Computed values

| Formula | Space group | Case | Method | Remark | Result |
|---|---|---|---|---|---|
| GeLa₈S₃Se₄ | R3̄m | - | r2SCAN+SOC | - | heat of formation -2.21 eV/atom |
| epsilon-tricobalt nitride | - | Si substituting for Co, substitution level 1/18 | PBEsol | - | substitutional energy -0.10 eV |
| beta-lead dioxide | - | Sc substituting for Pb, substitution level 1/8 | HSE06 | doubtful | total spin moment per cell 1 μB; maximum atom-resolved spin moment 0.195 μB |
| ferroelectric lithium niobate | - | neutral Nb vacancy, cell size N_atoms = 40 | vdW-DF | - | total spin moment per cell 5 μB; maximum atom-resolved spin moment 1.077 μB |
| CuTaTi | P4/nmm | neutral C interstitial defect, vs. pure elements, 24 atoms/cell | PBEsol | - | formation energy -0.80 eV |
| Ta4Ru5Zn | P4/mmm | (110) surface, 8.9 Å film | PBEsol | doubtful | N(E) within ~0.2 eV of E_F 0.600 states/eV per atom |
| Cr₄InNiSe₈ | I4̄m2 | - | r2SCAN | - | N(E) within ~0.4 eV of E_F 0.174 states/eV per atom; near-E_F spin polarization -40.60 %; maximum atom-resolved spin moment 3.077 μB |
| Y2InAlN4 | Pm | Pb substituting for Al, 1 in 4 | SCAN+rVV10 | doubtful: it includes the strain energy of another functional's geometry | substitutional energy 3.64 eV |
| FeSi₂Ti₂ | P4/mbm | - | r2SCAN+rVV10 | - | magnetization M 0.38 μ_B/atom |
| AgO₆Sr₂W | C2/m | neutral O vacancy (next to 1 W), vs. pure elements, 30 atoms/cell | HSE06 | doubtful: it includes the strain energy of another functional's geometry | formation energy -0.11 eV |
| FeMn₄Ti₅ | P4/mmm | - | r2SCAN | doubtful | N(E) within ~0.2 eV of E_F 0.786 states/eV per atom; near-E_F spin polarization -70.04 %; maximum atom-resolved spin moment 1.952 μB |
| Cd₂Mg₂S₃Se | P4/mmm | - | HSE06 | doubtful | calculated E_gap 0.89 eV |